{"compound": "In7N3As3Sb", "space_group": "Imm2, No. 44", "system": "uniaxial strain ε = -1.6% along [001]", "method": "WC", "density of states within about 0.4 eV of the Fermi level [states/eV per atom]": 0.150}